Calculated properties

According to DD-r2SCAN + one-dimensional multiphonon theory with HSE06 coupling, a substitutional osmium impurity at the gallium site (Os_Ga) in wurtzite GaN (net spin 2 μB at charge +3 and 1 μB at charge +2) (remark: the repulsion is overstated; such values missed their lab check badly, and real capture can be far faster) has a direct multiphonon capture cross-section at 300 K (hole capture at charge +2) of 1.7e-20 cm².
At the DD-r2SCAN + one-dimensional multiphonon theory with HSE06 coupling level, a substitutional selenium impurity at the oxygen site (Se_O) in InGaZnO₄ (space group P2/m) (with its cations ordered, on the O site with 2 Ga + 2 Zn neighbours at a mean 2.03 Å, net spin 0 μB at charge +2 and 1 μB at charge +1) (remark: one charge is never the lowest (negative U); one vibration describes it poorly; from an extrapolated curve; other routes probably dominate; such values missed their lab check badly, and real capture can be far faster) shows a direct multiphonon capture cross-section at 300 K (electron capture at charge +2) of 2.3e-14 cm².
According to HSE06 + one-dimensional multiphonon theory, a substitutional arsenic impurity at the oxygen site (As_O) in m-HfO₂ (on the O site with 3 Hf neighbours at a mean 2.08 Å, net spin 1 μB at charge +2 and 0 μB at charge +1, in a metastable form at charge +1) (remark: it has rearranged away from the named sites; one charge is never the lowest (negative U); other routes probably dominate; such values missed their lab check badly, and real capture can be far faster) has a direct multiphonon capture cross-section at 300 K (electron capture at charge +2) of 9.6e-24 cm², a direct multiphonon capture cross-section at 450 K (electron capture at charge +2) of 1.8e-22 cm², a direct multiphonon capture coefficient at 300 K (electron capture at charge +2) of 9e-17 cm³/s and an activation energy of the capture cross-section near 300 K (electron capture at charge +2) of 0.16 eV.
According to DD-r2SCAN + one-dimensional multiphonon theory with HSE06 coupling, the manganese interstitial (Mnᵢ) in Si-I (net spin 5 μB at charge +2 and 4 μB at charge +1) (remark: other routes probably dominate; such values missed their lab check badly, and real capture can be far faster) has a direct multiphonon capture cross-section at 300 K (hole capture at charge +1) of 6.6e-18 cm².
According to HSE06 + one-dimensional multiphonon theory, Si on N's site in beta-Si3N4 (space group P63/m) (on the N site with 3 Si neighbours at a mean 1.73 Å, net spin 1 μB at charge 0 and 0 μB at charge -1, in a metastable form at charge -1) (remark: one charge is never the lowest (negative U); depends on where the coupling is taken; such values missed their lab check badly, and real capture can be far faster) has a direct multiphonon capture cross-section at 300 K (electron capture at charge 0) of 6.6e-19 cm², a direct multiphonon capture cross-section at 150 K (electron capture at charge 0) of 7.4e-19 cm², a direct multiphonon capture cross-section at 450 K (electron capture at charge 0) of 8.1e-19 cm², a direct multiphonon capture coefficient at 300 K (electron capture at charge 0) of 9.1e-12 cm³/s and an activation energy of the capture cross-section near 300 K (electron capture at charge 0) of 0.01 eV.
According to HSE06 + one-dimensional multiphonon theory, a substitutional cobalt impurity at the hafnium site (Co_Hf) in HfZrO₄ (space group Pc) (net spin 2 μB at charge +1 and 3 μB at charge 0, in a metastable form at charge 0) (remark: the same atoms are lower as another defect; the carrier changes its orbital on the way; a real capture probably passes through an excited state; the host also self-traps holes; from an extrapolated curve; such values missed their lab check badly, and real capture can be far faster) has a direct multiphonon capture cross-section at 300 K (hole capture at charge 0) of 9.3e-16 cm², a direct multiphonon capture cross-section at 150 K (hole capture at charge 0) of 7.8e-16 cm², a direct multiphonon capture cross-section at 450 K (hole capture at charge 0) of 9.9e-16 cm², a direct multiphonon capture coefficient at 300 K (hole capture at charge 0) of 6.8e-09 cm³/s and an activation energy of the capture cross-section near 300 K (hole capture at charge 0) of 0.01 eV.
According to DD-r2SCAN + one-dimensional multiphonon theory with HSE06 coupling, the hydrogen–nitrogen complex (Hᵢ–N_C) in 4H-SiC (space group P6₃mc) (on the quasi-cubic site of C, net spin 1 μB at charge +1 and 0 μB at charge 0) (remark: one charge is never the lowest (negative U); such values missed their lab check badly, and real capture can be far faster) has a direct multiphonon capture cross-section at 300 K (hole capture at charge 0) of 5.9e-15 cm².
At the HISS + one-dimensional multiphonon theory with HSE06 coupling level, a substitutional niobium impurity at the silicon site (Nb_Si) in α-quartz SiO₂ (net spin 0 μB at charge +1 and 1 μB at charge 0) (remark: the carrier changes its orbital on the way; from an extrapolated curve; other routes probably dominate; depends on where the coupling is taken; such values missed their lab check badly, and real capture can be far faster) shows a direct multiphonon capture cross-section at 300 K (electron capture at charge +1) of 6.1e-20 cm².
According to HISS + one-dimensional multiphonon theory with HSE06 coupling, a gallium monovacancy (V_Ga) in beta-Ga₂O₃ (space group C2/m) (on the Ga site with 4 O neighbours at a mean 1.84 Å, net spin 2 μB at charge +1 and 1 μB at charge 0) (remark: the same atoms are lower as another defect; one charge is never the lowest (negative U); from an extrapolated curve; other routes probably dominate; such values missed their lab check badly, and real capture can be far faster) has a direct multiphonon capture cross-section at 300 K (electron capture at charge +1) of 4.8e-20 cm².
At the HSE06 + one-dimensional multiphonon theory level, the iridium interstitial (Irᵢ) in α-Al₂O₃ (space group R-3c) (net spin 1 μB at charge +2 and 0 μB at charge +1) (remark: other routes probably dominate; depends on where the coupling is taken; such values missed their lab check badly, and real capture can be far faster) shows a direct multiphonon capture cross-section at 300 K (electron capture at charge +2) of 3.5e-18 cm², a direct multiphonon capture cross-section at 150 K (electron capture at charge +2) of 1.8e-18 cm², a direct multiphonon capture cross-section at 450 K (electron capture at charge +2) of 9e-18 cm², a direct multiphonon capture coefficient at 300 K (electron capture at charge +2) of 6.6e-11 cm³/s and an activation energy of the capture cross-section near 300 K (electron capture at charge +2) of 0.05 eV.